With DFT-PBE, we obtain for NbRu2IrO8 (Cmm2) (-1% uniaxial strain along [001]) a calculated energy gap of 0.00 eV.
With GW (G0W0 from LDA), we obtain for cubic perovskite PbTiO₃ (external pressure of 3 GPa) a calculated energy gap of 2.80 eV.
With PBE0@PBE, we obtain for monoclinic In₃Ga₂Al₃P₈ (Cm, no. 8) (+0.75% isotropic strain within the (001) plane) a calculated energy gap of 2.77 eV.
Calculations on monoclinic YGaScN₃ (Cm, no. 8) with DFT-PBEsol yield a calculated energy gap of 2.50 eV.
With DFT (LDA), we obtain for rhombohedral InGa₃P₄ (R3m, no. 160) ([11̄00] axis strained by +2.4%, remaining dimensions unchanged) a calculated energy gap of 0.74 eV.
Calculations on rhombohedral VNiF (R3m, no. 160) (-1.5% isotropic strain within the (0001) plane) with DFT (LDA) yield a calculated energy gap of 0.00 eV.
Calculations on cubic In₃BP₄ (P4̄3m, no. 215) with HSE06@PBE yield a calculated energy gap of 1.09 eV.
Calculations on monoclinic In₄Al₂N₃Sb₃ (Cm, no. 8) with DFT-PBEsol yield a calculated energy gap of 0.00 eV.
Calculations on cubic AlCNi₃ (Pm3̄m, no. 221) (uniaxially strained by +4.5% along [110]) with DFT-PBE yield a calculated energy gap of 0.00 eV.
With GLLB-SC, we obtain for orthorhombic Al₄Sb₃As (Amm2, no. 38) (under biaxial strain of +1.6% in the (001) plane, other dimensions fixed) a calculated energy gap of 1.03 eV.
With DFT-HSE06, we obtain for orthorhombic V₃CrO₈ (Cmmm, no. 65) (+1% isotropic strain within the (001) plane) a calculated energy gap of 0.00 eV.
With HSE06@PBE, we obtain for TaNbN2 (Imm2) (+1.5% biaxial strain in the (001) plane) a calculated energy gap of 1.01 eV.
Calculations on a two-dimensional crystal of Pb₃GeSSe₂Te with DFT-PBEsol yield a calculated energy gap of 1.05 eV.
Calculations on monoclinic InGaAl₅As₇ (Cm, no. 8) (uniaxially strained by +2% along [010]) with PBE0@PBE yield a calculated energy gap of 2.31 eV.
With HSE06@PBE, we obtain for rhombohedral RbLiNb₂O₆ (R3, no. 146) a calculated energy gap of 5.95 eV.
In experiments on ZnRh2O4 (Fd-3m), the band gap is 2.2 eV (spinel, approximate). Calculations on ZnRh2O4 (Fd-3m) with AM05 yield a calculated energy gap of 0.84 eV.